Computed values

With HSE06 on r²SCAN geometries, we obtain for C (Fd-3m) (uniaxial tension along [100] superimposed on a constant hydrostatic pressure of 4 GPa, other stress components relaxed, stress and strain relative to the hydrostatic state) (remark: not checked against measurements; in r2SCAN an instability sets in before the peak) an ideal tensile strength estimated at the r2SCAN peak strain of 236.4 GPa.
Calculations on interstitial B at the Σ7 (321)[-111] symmetric tilt grain boundary in bcc W (one B atom per 0.38 nm² of GB area, tension normal to the GB at 0 K, lateral lattice parameters fixed, 60-site bicrystal, minimum width 5.5 Å, GB spacing 13 Å) with r2SCAN (remark: not checked against measurements; usually a few % past an instability) yield a maximum normal stress in a first-principles tensile test of 38.3 GPa.